{"compound": "monoclinic zirconia", "space_group": "P21/c", "system": "Ca–Cl defect pair (Ca_Zr–Cl_O), charge 0, spin 1/2, on the O site with 3 Zr at a mean 2.09 Å, about C1 symmetry, nucleus: Zr with 7 O at 2.05 to 2.25 Å, 4.5 Å from the atom with the most spin", "method": "r²SCAN on HSE06 geometries", "remark": "this charge is never the stable one; the isotropic part lacks core polarization; in a test radical the isotropic part was over 25% off the all-electron value", "axial hyperfine parameter b of ⁹¹Zr (defined by A∥ = a + 2b) [MHz]": -1.90}
{"compound": "HfZrO4", "space_group": "Pc", "system": "Ga on Hf's site next to Y on Hf's site, polar orthorhombic phase, Hf and Zr in alternate (001) planes, charge -1, spin 1/2, about C1 symmetry, nucleus: Zr with 7 O at 2.02 to 2.27 Å, 2.27 Å from the atom with the most spin", "method": "hybrid DFT (HSE06)", "remark": "a lower, rearranged state exists; the isotropic part lacks core polarization", "axial hyperfine parameter b of ⁹¹Zr (defined by A∥ = a + 2b) [MHz]": 0.24}